Calculated properties

1. LiO8 in No. 8: r2SCAN meta-GGA average DOS within approximately ±0.2 eV of the Fermi level 0.273 states/eV per atom
2. AlB4NP4 in No. 160, external pressure of 10 GPa: r2SCAN meta-GGA average DOS within approximately ±0.2 eV of the Fermi level 0.166 states/eV per atom
3. PbNbO3 in No. 221, constrained to the PbTiO3 lattice: r2SCAN+rVV10 average DOS within approximately ±0.2 eV of the Fermi level 0.358 states/eV per atom
4. SbB3N4 in No. 8: SOGGA average DOS within approximately ±0.2 eV of the Fermi level 0.159 states/eV per atom
5. La2Cu3AlSn4 in P-4m2: r2SCAN meta-GGA average DOS within approximately ±0.2 eV of the Fermi level 0.199 states/eV per atom
6. TaZrSe2 in P63/mmc: HSE06 hybrid DFT average DOS within approximately ±0.2 eV of the Fermi level 0.903 states/eV per atom, arithmetic mean of the Voigt and Reuss shear moduli 31.24 GPa, Young's modulus E in the Hill approximation 84.88 GPa, second-order elastic constant C11 172.4 GPa, second-order elastic constant C12 38.70 GPa, second-order elastic constant C13 47.75 GPa
7. TiRu2Ni in No. 123, constrained to the WRu2Ni lattice: LAK average DOS within approximately ±0.2 eV of the Fermi level 0.965 states/eV per atom, average Fermi velocity 3.954 10⁵ m/s, spin polarization ratio near the Fermi energy 1.32 %, largest atomic spin magnetic moment 0.232 μ_B
8. Ta5Rh in No. 65, +3% [100] uniaxial strain, lateral dimensions fixed: DFT-LDA (remark: doubtful: the average over energy may be far from the value at the Fermi level itself, and can even change the other way) average DOS within approximately ±0.2 eV of the Fermi level 0.754 states/eV per atom
9. NiPtSi2 in No. 31: DFT-LDA average DOS within approximately ±0.2 eV of the Fermi level 0.264 states/eV per atom
10. MoB in I41/amd, -4.5% uniaxial strain along [001]: DFT-LDA average DOS within approximately ±0.2 eV of the Fermi level 0.331 states/eV per atom
11. TiWCoCu in No. 6: EV93 average DOS within approximately ±0.2 eV of the Fermi level 0.596 states/eV per atom, spin polarization ratio near the Fermi energy 11.96 %, largest atomic spin magnetic moment 0.858 μ_B
12. ScPt5In2 in No. 139, (001) plane strained biaxially by -0.75%: r2SCAN-L average DOS within approximately ±0.2 eV of the Fermi level 0.281 states/eV per atom
13. Ni3Sn4 in No. 12, under uniaxial strain of -3.6% in the [100] direction: r2SCAN+rVV10 (remark: doubtful: the average over energy may be far from the value at the Fermi level itself, and can even change the other way) average DOS within approximately ±0.2 eV of the Fermi level 0.388 states/eV per atom
14. ZrMoS2Te2 in P-6m2: HSE06 hybrid DFT average DOS within approximately ±0.2 eV of the Fermi level 0.444 states/eV per atom
15. Ti2PtCuAl2 in No. 187, -2.4% [1-100] uniaxial strain, lateral dimensions fixed: optB86b-vdW average DOS within approximately ±0.2 eV of the Fermi level 0.887 states/eV per atom
16. hcp Cu in P63/mmc: LAK average DOS within approximately ±0.2 eV of the Fermi level 0.317 states/eV per atom, average Fermi velocity 10.39 10⁵ m/s